| crystal | case | functional | remark | result |
|---|---|---|---|---|
| scission of surface-bound COOH into surface-bound CO and OH on Ni(111) | - | harmonic transition-state theory on r2SCAN+rVV10//rev-vdW-DF2 | the same calculation in rev-vdW-DF2 missed its lab check on barriers | 200 °C forward rate constant, log10(k/s⁻¹) 9.4; 300 °C forward rate constant, log10(k/s⁻¹) 10.2; 400 °C forward rate constant, log10(k/s⁻¹) 10.7; 300 °C reverse rate constant per site at unit coverages, log10(k/s⁻¹) -0.9 |
| Al(N(CH3)2)Cl* → AlCl* + N(CH3)2* on the Al/Rh-terminated RhAl(110) surface | - | harmonic transition-state theory on optB88-vdW//rev-vdW-DF2 | the same calculation in rev-vdW-DF2 missed its lab check on barriers | 200 °C forward rate constant, log10(k/s⁻¹) 4.7; 300 °C forward rate constant, log10(k/s⁻¹) 6.1; 400 °C forward rate constant, log10(k/s⁻¹) 7.1; 300 °C reverse rate constant per site at unit coverages, log10(k/s⁻¹) 10.8 |
| dissociation of adsorbed SiCl3N(CH3)2 into adsorbed N(CH3)2 and SiCl3 on the Si-terminated Mo5Si3(110) surface | - | harmonic transition-state theory on RPBE//rev-vdW-DF2 | only an estimate, as no saddle converged; further bonds break past the saddle; the reactant is unbound in this method, so this means little | 200 °C forward rate constant, log10(k/s⁻¹) 0.1; 300 °C forward rate constant, log10(k/s⁻¹) 2.1; 400 °C forward rate constant, log10(k/s⁻¹) 3.4 |
| scission of surface-bound CCHCCHCO into surface-bound CHCCHC and CO on Ru(0001) | - | harmonic transition-state theory on rev-vdW-DF2 | this method missed its lab check on barriers | 200 °C forward rate constant, log10(k/s⁻¹) 4.0; 300 °C forward rate constant, log10(k/s⁻¹) 5.7; 400 °C forward rate constant, log10(k/s⁻¹) 7.0; 300 °C reverse rate constant per site at unit coverages, log10(k/s⁻¹) 0.4 |
| conversion of adsorbed CH3CO and adsorbed oxygen into adsorbed CH2CO and adsorbed OH on Ir(111) | - | harmonic transition-state theory on rev-vdW-DF2 | this method missed its lab check on barriers; the barrier may be too low, as DFT didn't follow the whole path | log10 of the forward rate coefficient in s⁻¹ per surface site at 200 °C, for unit coverages of the reactants -0.3; log10 of the forward rate coefficient in s⁻¹ per surface site at 300 °C, for unit coverages of the reactants 1.8; log10 of the forward rate coefficient in s⁻¹ per surface site at 400 °C, for unit coverages of the reactants 3.3; 300 °C reverse rate constant per site at unit coverages, log10(k/s⁻¹) 6.9 |
| CH3CHOH* → CH3CHO* + H* on Rh(111) | - | harmonic transition-state theory on RPBE//rev-vdW-DF2 | - | 200 °C forward rate constant, log10(k/s⁻¹) 6.8; 300 °C forward rate constant, log10(k/s⁻¹) 7.9; 400 °C forward rate constant, log10(k/s⁻¹) 8.7; 300 °C reverse rate constant per site at unit coverages, log10(k/s⁻¹) 5.9 |
| reaction NbH2(Cp)* → NbH(Cp)* + H* on Si-terminated NbSi2(10-12) | - | harmonic transition-state theory on rev-vdW-DF2 | this method missed its lab check on barriers; the surface itself rearranges | 200 °C forward rate constant, log10(k/s⁻¹) 10.7; 300 °C forward rate constant, log10(k/s⁻¹) 11.2; 400 °C forward rate constant, log10(k/s⁻¹) 11.5 |
| surface step RuF2(ads) → RuF(ads) + F(ads) on CsCl-structured RuSi(110) with mixed Ru/Si termination | - | harmonic transition-state theory on r2SCAN+rVV10//rev-vdW-DF2 | the same calculation in rev-vdW-DF2 missed its lab check on barriers | 200 °C forward rate constant, log10(k/s⁻¹) 7.5; 300 °C forward rate constant, log10(k/s⁻¹) 8.6; 400 °C forward rate constant, log10(k/s⁻¹) 9.3; 300 °C reverse rate constant per site at unit coverages, log10(k/s⁻¹) 2.4 |
| AlHF(a) → AlH(a) + F(a) on IrAl(110)-Al/Ir | - | harmonic transition-state theory on rev-vdW-DF2 | this method missed its lab check on barriers; a bond is so stretched that an adsorbate may be little more than its pieces | 200 °C forward rate constant, log10(k/s⁻¹) -5.1; 300 °C forward rate constant, log10(k/s⁻¹) -2.0; 400 °C forward rate constant, log10(k/s⁻¹) 0.1 |
| SiCl* decomposition to Cl* and Si* over the silicon-terminated (111) facet of C54 TiSi2 | - | harmonic transition-state theory on optB88-vdW//rev-vdW-DF2 | the same calculation in rev-vdW-DF2 missed its lab check on barriers | 200 °C forward rate constant, log10(k/s⁻¹) 8.9; 300 °C forward rate constant, log10(k/s⁻¹) 9.6; 400 °C forward rate constant, log10(k/s⁻¹) 10.1 |
| the reaction Al(N(CH3)2)2(EtCp)* → Al(N(CH3)2)(EtCp)* + N(CH3)2* on Al-terminated RuAl(100) | - | harmonic transition-state theory on r2SCAN+rVV10//rev-vdW-DF2 | the same calculation in rev-vdW-DF2 missed its lab check on barriers | 200 °C forward rate constant, log10(k/s⁻¹) 3.2; 300 °C forward rate constant, log10(k/s⁻¹) 5.0; 400 °C forward rate constant, log10(k/s⁻¹) 6.3; 300 °C reverse rate constant per site at unit coverages, log10(k/s⁻¹) 9.2; log₁₀ of the surface reaction probability per collision from the gas phase at 300 °C 0.0 |
| *CH3OH → *CH2OH + *H on NiSi2(111) (Si-terminated) | - | harmonic transition-state theory on r2SCAN+rVV10//rev-vdW-DF2 | the same calculation in rev-vdW-DF2 missed its lab check on barriers | 200 °C forward rate constant, log10(k/s⁻¹) -4.5; 300 °C forward rate constant, log10(k/s⁻¹) -1.5; 400 °C forward rate constant, log10(k/s⁻¹) 0.6; 300 °C reverse rate constant per site at unit coverages, log10(k/s⁻¹) -4.4; log₁₀ of the surface reaction probability per collision from the gas phase at 300 °C -12.8 |
| bimolecular surface reaction of Zn(C2H5) and MoO2I2 adsorbates to Zn(C2H5)I and MoO2I adsorbates on the (110) face of molybdenum | - | harmonic transition-state theory on RPBE//rev-vdW-DF2 | close to its periodic image, so may depend on the cell's size; no saddle, and the path may rise further; a reactant or product has no intact minimum | log10 of the forward rate coefficient in s⁻¹ per surface site at 200 °C, for unit coverages of the reactants 2.9; log10 of the forward rate coefficient in s⁻¹ per surface site at 300 °C, for unit coverages of the reactants 4.5; log10 of the forward rate coefficient in s⁻¹ per surface site at 400 °C, for unit coverages of the reactants 5.6 |
| WCl* → W* + Cl* on Si-terminated tetragonal WSi2(112) | - | harmonic transition-state theory on optB88-vdW//rev-vdW-DF2 | the same calculation in rev-vdW-DF2 missed its lab check on barriers | 200 °C forward rate constant, log10(k/s⁻¹) -2.2; 300 °C forward rate constant, log10(k/s⁻¹) 0.3; 400 °C forward rate constant, log10(k/s⁻¹) 2.1; 300 °C reverse rate constant per site at unit coverages, log10(k/s⁻¹) 8.9 |
| CH3CH2CH2CH* → CH3CH2CH2C* + H* on W(110) | - | harmonic transition-state theory on optB88-vdW//rev-vdW-DF2 | the same calculation in rev-vdW-DF2 missed its lab check on barriers | 200 °C forward rate constant, log10(k/s⁻¹) 11.6; 300 °C forward rate constant, log10(k/s⁻¹) 12.0; 400 °C forward rate constant, log10(k/s⁻¹) 12.3; 300 °C reverse rate constant per site at unit coverages, log10(k/s⁻¹) 3.7 |
| elementary step cyclo[CH2CH2CH2CH2CH]_ads → cyclo[CH2CH2CH2CHCH]_ads + H_ads at the Al-terminated Al3Ta(110) surface | - | harmonic transition-state theory on RPBE//rev-vdW-DF2 | - | 200 °C forward rate constant, log10(k/s⁻¹) 3.2; 300 °C forward rate constant, log10(k/s⁻¹) 5.0; 400 °C forward rate constant, log10(k/s⁻¹) 6.2; 300 °C reverse rate constant per site at unit coverages, log10(k/s⁻¹) 11.3 |
| *CH3CNCH2 → *CH2CNCH2 + *H on theta-CuAl2(001) (Al-terminated) | - | harmonic transition-state theory on RPBE//rev-vdW-DF2 | - | 200 °C forward rate constant, log10(k/s⁻¹) 0.4; 300 °C forward rate constant, log10(k/s⁻¹) 2.5; 400 °C forward rate constant, log10(k/s⁻¹) 4.0 |
| surface reaction TiBr4(ads) + H(ads) → TiBr3(ads) + HBr(ads) on γ-TiAl(110), Al-terminated | - | harmonic transition-state theory on rev-vdW-DF2 | this method missed its lab check on barriers; only an estimate, as no saddle converged | log10 of the forward rate coefficient in s⁻¹ per surface site at 200 °C, for unit coverages of the reactants -7.0; log10 of the forward rate coefficient in s⁻¹ per surface site at 300 °C, for unit coverages of the reactants -3.3; log10 of the forward rate coefficient in s⁻¹ per surface site at 400 °C, for unit coverages of the reactants -0.6; 300 °C reverse rate constant per site at unit coverages, log10(k/s⁻¹) 12.1 |
| the reaction Ti(NH2)F2* → Ti(NH2)F* + F* on N/Ti-terminated TiN(100) | - | harmonic transition-state theory on RPBE//rev-vdW-DF2 | - | 200 °C forward rate constant, log10(k/s⁻¹) -2.2; 300 °C forward rate constant, log10(k/s⁻¹) 0.4; 400 °C forward rate constant, log10(k/s⁻¹) 2.2; 300 °C reverse rate constant per site at unit coverages, log10(k/s⁻¹) 4.9 |
| elementary step CH3CH2C* + * → CH3CHC* + H* on tetragonal MoSi2(112) with Si termination | - | harmonic transition-state theory on rev-vdW-DF2 | this method missed its lab check on barriers | 200 °C forward rate constant, log10(k/s⁻¹) 2.4; 300 °C forward rate constant, log10(k/s⁻¹) 4.2; 400 °C forward rate constant, log10(k/s⁻¹) 5.5 |
| SiCl2N(CH3)2* → N(CH3)2* + SiCl2* reaction on nickel-terminated δ-Ni2Si(100) (axes b < a < c) | - | harmonic transition-state theory on rev-vdW-DF2 | this method missed its lab check on barriers | 200 °C forward rate constant, log10(k/s⁻¹) 2.2; 300 °C forward rate constant, log10(k/s⁻¹) 4.2; 400 °C forward rate constant, log10(k/s⁻¹) 5.6; 300 °C reverse rate constant per site at unit coverages, log10(k/s⁻¹) 6.7 |
| dissociation CuO(Me-amd)* → CuO* + Me-amd* on the Cu(111) surface | Me-amd: N,N'-dimethylacetamidinate | harmonic transition-state theory on r2SCAN+rVV10//rev-vdW-DF2 | the same calculation in rev-vdW-DF2 missed its lab check on barriers | 200 °C forward rate constant, log10(k/s⁻¹) 3.7; 300 °C forward rate constant, log10(k/s⁻¹) 5.3; 400 °C forward rate constant, log10(k/s⁻¹) 6.4; 300 °C reverse rate constant per site at unit coverages, log10(k/s⁻¹) 11.5 |
| conversion of adsorbed CH2CO and adsorbed oxygen into adsorbed CHCO and adsorbed OH on Co(0001) | - | harmonic transition-state theory on r2SCAN+rVV10//rev-vdW-DF2 | the same calculation in rev-vdW-DF2 missed its lab check on barriers | log10 of the forward rate coefficient in s⁻¹ per surface site at 200 °C, for unit coverages of the reactants 4.2; log10 of the forward rate coefficient in s⁻¹ per surface site at 300 °C, for unit coverages of the reactants 5.8; log10 of the forward rate coefficient in s⁻¹ per surface site at 400 °C, for unit coverages of the reactants 7.0; 300 °C reverse rate constant per site at unit coverages, log10(k/s⁻¹) 1.1 |
| the reaction C2* → 2 C* on Si-terminated MnP-type RhSi(011) (axes b < a < c) | - | harmonic transition-state theory on optB88-vdW//rev-vdW-DF2 | the same calculation in rev-vdW-DF2 missed its lab check on barriers; the surface itself rearranges | 200 °C forward rate constant, log10(k/s⁻¹) -14.0; 300 °C forward rate constant, log10(k/s⁻¹) -9.3; 400 °C forward rate constant, log10(k/s⁻¹) -5.9; 300 °C reverse rate constant per site at unit coverages, log10(k/s⁻¹) 2.3 |
| Mo(NH3)(OH)*-to-Mo(H2O)(NH2)* conversion on Mo/N-terminated beta-Mo2N(001) | - | harmonic transition-state theory on r2SCAN+rVV10//rev-vdW-DF2 | the same calculation in rev-vdW-DF2 missed its lab check on barriers; only an estimate, as no saddle converged; further bonds break past the saddle | 200 °C forward rate constant, log10(k/s⁻¹) 2.9; 300 °C forward rate constant, log10(k/s⁻¹) 4.8; 400 °C forward rate constant, log10(k/s⁻¹) 6.1; base-10 logarithm of the reverse reaction rate constant in s⁻¹ at 300 °C 7.7 |
| surface step CoCl2* + SiI3* → CoCl* + SiClI3* on the Co/Si-terminated (100) face of CoSi | - | harmonic transition-state theory on optB88-vdW//rev-vdW-DF2 | the same calculation in rev-vdW-DF2 missed its lab check on barriers; only an estimate, as no saddle converged; further bonds break past the saddle | log10 of the forward rate coefficient in s⁻¹ per surface site at 200 °C, for unit coverages of the reactants 6.5; log10 of the forward rate coefficient in s⁻¹ per surface site at 300 °C, for unit coverages of the reactants 7.6; log10 of the forward rate coefficient in s⁻¹ per surface site at 400 °C, for unit coverages of the reactants 8.4 |
| the reaction SiBrI2* → SiBrI* + I* on Si-terminated Mo3Si(110) | - | harmonic transition-state theory on rev-vdW-DF2 | this method missed its lab check on barriers | 200 °C forward rate constant, log10(k/s⁻¹) 10.8; 300 °C forward rate constant, log10(k/s⁻¹) 11.1; 400 °C forward rate constant, log10(k/s⁻¹) 11.4; 300 °C reverse rate constant per site at unit coverages, log10(k/s⁻¹) 11.5 |
| CH3NH2(a) → CH3NH(a) + H(a) on CoAl(110)-Al/Co | - | harmonic transition-state theory on rev-vdW-DF2 | this method missed its lab check on barriers | 200 °C forward rate constant, log10(k/s⁻¹) 4.9; 300 °C forward rate constant, log10(k/s⁻¹) 6.3; 400 °C forward rate constant, log10(k/s⁻¹) 7.3; 300 °C reverse rate constant per site at unit coverages, log10(k/s⁻¹) 1.9; log₁₀ of the surface reaction probability per collision from the gas phase at 300 °C -1.5 |
| the reaction TaI2* + H* → TaI* + HI* on N-terminated ε-TaN(10-11) | - | harmonic transition-state theory on r2SCAN+rVV10//rev-vdW-DF2 | the same calculation in rev-vdW-DF2 missed its lab check on barriers; no saddle, and the path may rise further | log10 of the forward rate coefficient in s⁻¹ per surface site at 200 °C, for unit coverages of the reactants -19.3; log10 of the forward rate coefficient in s⁻¹ per surface site at 300 °C, for unit coverages of the reactants -13.6; log10 of the forward rate coefficient in s⁻¹ per surface site at 400 °C, for unit coverages of the reactants -9.5; 300 °C reverse rate constant per site at unit coverages, log10(k/s⁻¹) 7.3 |
| CH3C(O)CHC(CH2)O(a) → CH3C(O)CHCCH2(a) + O(a) on Al3Sc(111)-Al/Sc | - | harmonic transition-state theory on r2SCAN+rVV10//rev-vdW-DF2 | the same calculation in rev-vdW-DF2 missed its lab check on barriers | 200 °C forward rate constant, log10(k/s⁻¹) 8.1; 300 °C forward rate constant, log10(k/s⁻¹) 8.8; 400 °C forward rate constant, log10(k/s⁻¹) 9.2; 300 °C reverse rate constant per site at unit coverages, log10(k/s⁻¹) -4.7 |
| the reaction SiClI2* → SiClI* + I* on Ni/Si-terminated NiSi(111) | - | harmonic transition-state theory on rev-vdW-DF2 | this method missed its lab check on barriers | 200 °C forward rate constant, log10(k/s⁻¹) 12.0; 300 °C forward rate constant, log10(k/s⁻¹) 12.1; 400 °C forward rate constant, log10(k/s⁻¹) 12.2 |
| reaction Ta(N(CH3)2)5* + H* → Ta(N(CH3)2)4* + HN(CH3)2* on Si-terminated TaSi2(10-12) | - | harmonic transition-state theory on RPBE//rev-vdW-DF2 | the saddle is only one stage's, and another may be higher; DFT didn't follow the whole path | log10 of the forward rate coefficient in s⁻¹ per surface site at 200 °C, for unit coverages of the reactants 6.5; log10 of the forward rate coefficient in s⁻¹ per surface site at 300 °C, for unit coverages of the reactants 7.5; log10 of the forward rate coefficient in s⁻¹ per surface site at 400 °C, for unit coverages of the reactants 8.3; 300 °C reverse rate constant per site at unit coverages, log10(k/s⁻¹) 4.0 |